Within a mean-field microkinetic model on RPBE//rev-vdW-DF2 (worse than guessing on published processes), CoSi-on-CoSi(100) thermal ALD (Co/Si-terminated starting surface, CoH(PF3)4 pulse, then SiCl4 pulse, then H2 pulse) (doses: 10 Pa for 2 s then 100 Pa for 10 s then 100 Pa for 10 s, with 5 s purges) (remark: this model missed its lab check; growth from the precursor alone may be false; no growth of CoSi; that may be false, as this functional puts deposition too far uphill) is found to have a net growth per cycle of cobalt at a deposition temperature of 400 °C of 0.00 atoms/nm² and a net growth per cycle of silicon at a deposition temperature of 400 °C of 0.00 atoms/nm².

Within a mean-field microkinetic model on r2SCAN+rVV10//rev-vdW-DF2 (worse than guessing on published processes), thermal ALD of CoSi2 on Si-terminated CoSi2(111) from Co(iPr-dad)2, then SiCl4, then H2 (doses: 10 Pa for 2 s then 100 Pa for 10 s then 100 Pa for 10 s, with 5 s purges, iPr-dad: 1,4-diisopropyl-1,4-diazabutadiene) (remark: this model missed its lab check; growth from the precursor alone may be false; the model has no sink for the precursor's carbon, so any that stays limits growth; no growth of CoSi2, with solid C favoured; that may be false, as this functional puts deposition too far uphill) is found to have a net growth per cycle of cobalt at a deposition temperature of 100 °C of 0.00 atoms/nm² and a net growth per cycle of silicon at a deposition temperature of 100 °C of 0.00 atoms/nm².